Simulation summary

Hf5CuPb3 (P63/mcm), Sb substituting for Pb, 1 in 12
functional: DFT (r2SCAN)
density of states N(E) averaged over approximately EF ± 0.4 eV: 0.663 states/eV per atom

Zr4NbPd3 (No. 123)
functional: PET-MAD-S 1.6 (machine-learned potential)
GH: 25.86 GPa
VRH-averaged elastic modulus E: 72.05 GPa
second-order elastic constant C11: 134.2 GPa
second-order elastic constant C12: 122.1 GPa
second-order elastic constant C13: 91.66 GPa
second-order elastic constant C33: 137.4 GPa

Ag2MnAlS4 (I-4), neutral Ag vacancy (site 2 of 2), 32-atom cell, from the pure elements
functional: MS-PBEl
remark: doubtful: it includes the strain energy of another functional's geometry
E_f: 0.89 eV

TiZr2Ga2 (P4/mbm)
functional: DFT (r2SCAN)
enthalpy of formation: -0.62 eV per atom

Lu2SiO5 (P21/c), Ce substituting for Lu (site 2 of 2), 1 in 8
functional: DFT (PBEsol)
unit cell dimension a: 9.005 Å
lattice parameter b: 6.764 Å
lattice constant c: 6.615 Å
mean distance between the dopant and its 7 nearest neighbours: 2.427 Å
volume change per atom: -0.021 %

In5Cl3I2 (No. 12)
functional: hybrid DFT (HSE06)
computed Eg: 1.85 eV

Ti4Fe (110) (No. 87), 15.0 Å thick film
functional: DFT (r2SCAN)
mean NN distance: 2.518 Å
slab thickness between the outermost nuclei: 13.42 Å
closest atom–atom distance: 2.390 Å

Rb2MgCl2I2 (100) (No. 139), 10.2 Å thick film
functional: r2SCAN+rVV10
E_vac − E_CBM: 1.67 eV

CaNiN (No. 131), B_{N} defect, substitution level 1/8
functional: DFT (LDA)
remark: doubtful: it includes the strain energy of another functional's geometry
energy of substitution: 3.31 eV

Ti5Ge3 (No. 193), Pt_{Ti} defect (8-fold site), substitution level 1/20
functional: rev-vdW-DF2
remark: doubtful: it includes the strain energy of another functional's geometry
energy of substitution: 0.87 eV

CdI2, sheet
functional: DFT (PBEsol)
ionization potential (IP): 6.29 eV

Ca2Cu4AlGe3 (No. 115), neutral V_{Ge} defect (5-fold site), relative to the pure elements, supercell of 30 atoms
functional: SevenNet-0 (machine-learned potential)
E_f: 1.55 eV

Pd4Te5S3 (P3m1), neutral Pd vacancy (site 4 of 4), 36-atom cell, from the pure elements
functional: DFT (r2SCAN)
remark: doubtful: it includes the strain energy of another functional's geometry
E_f: 0.96 eV

TaMoS2Te2 (No. 6), ultrathin sheet, number of layers: 3
functional: DFT (LDA)
density of states N(E) averaged over approximately EF ± 0.2 eV: 0.645 states/eV per atom

Mn4AlC2As (11-20) (No. 187), 5.8 Å thick film
functional: DFT (PBEsol)
density of states N(E) averaged over approximately EF ± 0.2 eV: 0.753 states/eV per atom
spin polarization near EF: -33.63 %
max. atomic spin moment ms: 2.029 μ_B

Pd3CuZn (001) (No. 63), 6.1 Å thick film
functional: HISS
remark: doubtful: it includes the strain energy of another functional's geometry
surface energy: 1.42 J m-2

Ti5Co (10-10) (No. 194), 14.1 Å thick film
functional: DFT (r2SCAN)
density of states N(E) averaged over approximately EF ± 0.2 eV: 1.134 states/eV per atom

Ta4Pt (No. 87), neutral Ta_{Pt} defect, calculated in a cell of 25 atoms
functional: DFT (r2SCAN)
density of states N(E) averaged over approximately EF ± 0.4 eV: 0.738 states/eV per atom

AgIn5 (No. 123)
functional: hybrid DFT (HSE06)
density of states N(E) averaged over approximately EF ± 0.2 eV: 0.402 states/eV per atom

CaMgNi2In4 (Amm2), (010) surface, 8.4 Å film
functional: hybrid DFT (HSE06)
computed Eg: 0.00 eV

MgB2C2 (001) (No. 58), 8.3 Å thick film
functional: DFT (r2SCAN)
E_vac − E_CBM: 3.52 eV

CaAgGe2 (010) (No. 11), 8.5 Å thick film
functional: vdW-DF2
density of states N(E) averaged over approximately EF ± 0.2 eV: 0.452 states/eV per atom

Co8Al (101) (No. 139), 9.4 Å thick film
functional: DFT (r2SCAN)
density of states N(E) averaged over approximately EF ± 0.2 eV: 0.699 states/eV per atom
spin polarization near EF: -61.15 %
max. atomic spin moment ms: 2.030 μ_B

CaZn6Ge2 (No. 123)
functional: PET-OMat-S (machine-learned potential)
atomic volume: 17.7 Å3/atom